At the r²SCAN level, Si dopant at the fcc-Cu Σ27[1-10](115) STGB (substituting on the most compressed Cu site, one solute atom per 1.00 nm²) (remark: this method missed its lab check) shows an energy of the segregated solute minus that of the solute on a substitutional site in bulk Cu of -0.08 eV.

According to DD-PBE0, an O vacancy in amorphous In-Ta oxide (In:Ta = 5:1) (mean over sites) (remark: a learned potential made the glass; leaves out levels buried in the valence band, so may be too shallow; some of its traps are shallow in r2SCAN, and may ionise in a larger cell) has an occupied Kohn–Sham defect level relative to the CBM, q = 0 of -1.87 eV.

At the TASK level, a Ga vacancy near the Si3N4 interface on both polar faces of Al0.25Ga0.75N (0.7 Å into the Al0.25Ga0.75N from interface 1, the metal face, (0001), of Al0.25Ga0.75N against Si3N4, at a site bonded to 4 N) (remark: one site in one model; a metastable level in HSE06; the same calculation in HSE06 missed its lab check) shows a defect transition level (0/-1) above EV of Al0.25Ga0.75N of 1.13 eV.

According to LAK on r²SCAN geometries, an In atom (neighbours O at 2.04, 2.09, 2.09, 2.21 and 2.26 Å; nearest metal Zn at 2.94 Å; 2.78 Å from the defect) at interstitial H (charge +1; as a hydroxyl; nearest metals Zn at 2.3 Å, Zn at 2.4 Å, Zn at 2.5 Å, In at 2.6 Å and Zn at 2.7 Å) in a-In-Zn-O (cation ratio In:Zn = 1:2) (remark: such values missed their lab check, which had only other elements; a learned potential made the glass; includes a lasting rearrangement of the glass; the sign means little, as η is near 1) has a QCC C_Q for In-115 of 231 MHz and a ηQ of 0.99.

At the HSE06 level, the As–Li complex (As_N–Li_Ga) in GaN (in its lowest form at each charge) (remark: its two charges lie on unlike sites or axes; not checked against measurements) shows a thermodynamic transition level ε(0/-1) relative to the valence band maximum at a hydrostatic volumetric strain of -1.5% of 1.477 eV, a thermodynamic transition level ε(0/-1) relative to the valence band maximum at a hydrostatic volumetric strain of +1.5% of 1.319 eV, a defect level E(0/-1) − Ev, (001) biaxial strain of -2% of 1.990 eV, a defect level E(0/-1) − Ev, (001) biaxial strain of +2% of 0.729 eV, a Fermi level above EV at which the stable charge state changes between 0 and -1, for the lowest-energy defect orientation at -1% strain under uniaxial stress along [100] of 1.604 eV and a Fermi level above EV at which the stable charge state changes between 0 and -1, for the lowest-energy defect orientation at +1% strain under uniaxial stress along [100] of 1.342 eV.

At the PBE0-D3(BJ)/SMD//B3LYP-D4 with 12 explicit outer waters level, the aqueous equilibrium [La(C4H5O6)(H2O)8]²⁺ ⇌ [La(C4H4O6)(H2O)7]⁺ + H2O + H⁺ (ligand, in any protonation state: L-tartrate) (remark: the same calculation in ωB97M-V/SMD missed its lab check; the method's mean absolute error on like measurements is 2.2 log units) shows a −log₁₀ Ka (T = 25 °C) of 0.4.

According to harmonic transition-state theory on optB88-vdW//rev-vdW-DF2, the reaction Rh(C2H4)2(Cp)* → Rh(C2H4)2* + (Cp)* on Rh(111) precovered with 1.9 (Cp) per nm² (1.57 nm² cell) (remark: the same calculation in rev-vdW-DF2 missed its lab check on clean surfaces' barriers; any barrier to entering the layer is left out; only an estimate, as no saddle converged; may be too fast, as any rise to the separated fragments isn't counted) has a log₁₀ of the reaction probability per gas-surface collision at 300 °C, without blocking by the layer of -2.0.

According to r²SCAN, an added Nb atom in a-InGaZnO4 (charge +5, mean over cells) (remark: a learned potential made the glass; a saddle is unconfirmed) has a Bader charge on the niobium (Nb) atom at the migration transition state of 2.77 e, a total magnetic moment at the transition state of migration of 0.0 μB, a distance between Nb and the closest neighboring atom in the activated state of migration of 1.87 angstrom and a distortion energy of the amorphous matrix at the saddle point for migration of 13.20 eV.

At the DD-PBE0 on HSE06 geometries level, the Ga–Y complex (Ga_Al–Y_Al) in corundum (Al2O3) (charge +1, spin 1/2, about C1 symmetry, nucleus: Al with 6 O at 1.84 to 1.98 Å, 1.87 Å from the atom with the most spin) (remark: the isotropic part lacks core polarization) shows a ²⁷Al isotropic hyperfine coupling constant of -21.4 MHz and an axial part b of the aluminum-27 hyperfine interaction (A∥ = A_iso + 2b) of 0.99 MHz.

According to LAK on r²SCAN geometries, an O atom (bonded to 2 Ga and 1 Zn; to 3 Ga and 1 Zn without the defect; 3.49 Å from the defect) at an O vacancy holding two H (charge +2; as one H on metal and a hydroxyl; the missing O was bonded to 3 Ga; nearest metals Ga at 1.9 Å, Ga at 2.0 Å, Ga at 2.1 Å, Zn at 3.0 Å and Ga at 3.1 Å) in a-Ga-Zn-O (cation ratio Ga:Zn = 5:1) (remark: such values missed their lab check; a learned potential made the glass) has a C_Q (e²qQ/h) of ¹⁷O of 3.02 MHz.

At the DD-PBE0 on HSE06 geometries level, Os on Sn's site in rutile SnO2 (space group P42/mnm) (charge +1, spin 3/2, about D2h symmetry, nucleus: Sn with 6 O at 2.05 to 2.11 Å, 3.21 Å from the atom with the most spin, mean of 2 alike) shows a spin-up minus spin-down electron count in the atom's Voronoi cell of 0.015 electrons.

According to r²SCAN, an H atom (neighbours Ga at 1.77 Å (which has 4 O), Ga at 1.77 Å (4 O); nearest O at 2.48 and 2.53 Å) at an O vacancy holding two H (charge +2; as one H on metal and a hydroxyl; the missing O was bonded to 3 Ga; nearest metals Ga at 1.8 Å, Ga at 1.8 Å, Ga at 2.3 Å, Ga at 2.9 Å and Ga at 3.3 Å) in Ga2O3 in the amorphous state (remark: such values missed their lab check, which had only other elements; a learned potential made the glass) has a ²H C_Q of 0.063 MHz and a ηQ of 0.38.

At the HSE06 level, the Ti–H complex (Ti_Hf–H_i) in zircon-type HfSiO4 (charge 0, spin 1/2, about C1 symmetry, nucleus: Si with 4 O at 1.60 to 1.69 Å, 3.86 Å from the atom with the most spin) shows a spin-up minus spin-down electron count in the atom's Voronoi cell of 0.000 electrons.

At the r²SCAN level, an In atom (with a share of the trapped electrons; neighbours O at 2.09, 2.14, 2.21 and 2.22 Å; nearest metal In at 3.16 Å; 4.34 Å from the defect) at interstitial H (charge -1; as a hydroxyl; nearest metals In at 2.5 Å, In at 2.7 Å, In at 2.8 Å, In at 2.9 Å and In at 2.9 Å) in In2O3 in the amorphous state (remark: not checked against measurements; a learned potential made the glass; it may ionize in a larger cell; metals trap two of the electrons, and in HSE06 such forms are almost never as stable as charge +1; includes a lasting rearrangement of the glass; without the cell's charged background, about 0.2 eV higher per unit of positive charge; with the core hole its sign may differ) shows an In 1s BE shift (initial state only) vs. mean In BE of the defect-free film of 0.40 eV and an In 1s BE shift (initial state only, same atom, defective minus pristine) of 0.13 eV.

At the CCSD(T)//ωB97X-D3(BJ) level, the bimolecular gas-phase abstraction step OH + B(CH3)3 → H2O + B(CH2)(CH3)2 (remark: the same calculation in ωB97M-V missed its lab check on activation energies) shows a Δ‡H at 298 K (doublet PES, referenced to separated reactants) of 5.1 kJ mol⁻¹.

At the PBEsol ΔSCF on HSE06 geometries level, an N atom (bonded to 3 Si at 1.71 to 1.83 Å; 4.8 Å from the defect's centre; 5.3 Å into the amorphous Si3N4 from the interface at the N face (000-1) of GaN) at an N vacancy (charge -1; 5.1 Å into the amorphous Si3N4 from the interface at the Ga face (0001) of GaN) in a stack of GaN with Si3N4 films on its polar faces (remark: atoms' shifts narrowly missed their lab check; one small model of the interface; includes a wider rearrangement of the stack; atoms move off their sites; a lower structure may be missing) shows an EB(N 1s, with defect) − EB(N 1s, same atom without defect) of -0.42 eV, a N 1s binding-energy shift excluding final-state screening, vs. the same atom with no defect of -0.38 eV and a ΔEB^final(N 1s), screening term only, vs. the same atom without the defect of -0.04 eV.

At the r²SCAN+rVV10 level, the band of the B-O stretch of OH bonded to B (mixed with the B-O stretch of O bonded to B and Si; one mode per cell) at the reacting site after the step B-O-H* + Hf(NMe2)4 → B-O-Hf(NMe2)3* + HNMe2 (earlier: BCl3 binds at O-H and loses Cl as HCl, then H2O replaces the grafted group's Cl with OH, releasing HCl (twice)) on α-cristobalite SiO2(101) with 4.9 single silanols per nm² (1.6 nm² cell) (remark: such values missed their lab check in r2SCAN+rVV10; the product may have lower forms) shows a harmonic vibrational wavenumber ν̃ of 1313 cm-1 and a harmonic wavenumber ν̃ of the deuterated analogue (D instead of H) of 1308 cm-1.

At the r²SCAN ΔSCF on HSE06 geometries level, an O atom (bonded to 2 Si at 1.62 to 1.63 Å with an angle of 132°; 2.6 Å from the defect's centre; 2.2 Å into the amorphous SiO2 from the SiO2/HfO2 interface nearest the channel's upper face) at an O vacancy (charge 0; 1.0 Å into the amorphous SiO2 from the SiO2/HfO2 interface nearest the channel's upper face) in a stack of HfO2/SiO2 gate stack on Si(110) (remark: atoms' shifts narrowly missed their lab check; one small model of the interface) shows an EB(O 1s, with defect) − EB(O 1s, same atom without defect) of -0.62 eV.

At the transition-state theory on RPBE//r²SCAN+rVV10 level, the etch step (*Si)(*SiH)SiBr2 + HBr(g) → (*SiH)SiBr3 + *SiH (HBr breaking the Si-Si back bond; once the site has reacted with 1 HBr) on slab of Si(110) whose top-layer atoms are each capped with one H (1.25 nm² cell) (remark: r2SCAN+rVV10 missed its lab check on barriers; a lower path may exist) shows a common logarithm of the rate in s⁻¹ per empty site for crossing the barrier from the gas at 1 Torr and 25 °C of -27.7, a common logarithm of the rate in s⁻¹ per empty site for crossing the barrier from the gas at 1 Torr and 250 °C of -14.8 and a common logarithm of the rate in s⁻¹ per empty site for crossing the barrier from the gas at 1 Torr and 600 °C of -7.8.

At the RPBE level, interstitial N in Pt2Si (space group I4/mmm) (remark: not checked against measurements) shows a formation energy relative to the most stable N site in the extreme Pt-rich limit, where a native defect has zero formation energy of 0.31 eV.

At the r²SCAN level, the Si–Si complex (Si_Ga–Si_Ga) in GaP (charge 0, Cs symmetry, local vibrational mode: the 6th highest of 6, in a phonon gap) (remark: the structure may be metastable in r2SCAN) shows a fractional contribution to the mode's kinetic energy from the defect silicon atom whose nearest phosphorus neighbour is further away of 0.09, a squared amplitude of the normalised mass-weighted eigenvector on a P atom 2.28 Å from the defect Si, larger of 2 such values of 0.08, a fraction of the mode's kinetic energy on a P atom 2.28 Å from the defect's Si atom (smaller fraction of 2 such atoms) of 0.07, an E_kin(atom)/E_kin(mode) for the defect Si closer to its nearest P of 0.06, a squared amplitude of the normalised mass-weighted eigenvector on a P atom 2.27 Å from the defect Si, larger of 2 such values of 0.06 and a fraction of the mode's kinetic energy on a P atom 2.27 Å from the defect's Si atom (smaller fraction of 2 such atoms) of 0.05.

According to optB88-vdW//rev-vdW-DF2, an adsorbed H atom on the Si-terminated Mo3Si(110) surface precovered with 5.9 I atoms/nm² (1.35 nm² cell) (remark: the same calculation in rev-vdW-DF2 missed its lab check on clean surfaces) has a formation energy relative to H2(g) of 0.02 eV and a change in adsorption energy relative to the clean surface (positive = weaker binding) of 0.05 eV.

At the PBEsol level, substitutional Ti on a Si site at the C54 TiSi2(001)/N-terminated wurtzite AlN(000-1) coincidence interface (one antisite atom per 0.79 nm², matched at 4:9 surface cells, rotated by 0.1°, AlN strained by 2.5% and 1.9%, with a the shortest axis and c the longest) (remark: not checked against measurements; an idealized interface, with no sites tried inside the AlN) shows an E_seg at the most stable segregation site, relative to a substitutional site in bulk TiSi2 (negative if bound) of -2.27 eV.

According to HSE06, P on Be's site in wurtzite BeO (space group P63mc) (with the pure elements as reservoirs) (remark: an unsure finite-size correction; not checked against measurements) has a ΔEf(q = -5) with the Fermi energy at the VBM of 47.01 eV.